Computed values

1. AlB2-type tantalum diboride (space group P6/mmm): DFT (r2SCAN) average Ta Bader charge 1.53 e, average B Bader charge -0.76 e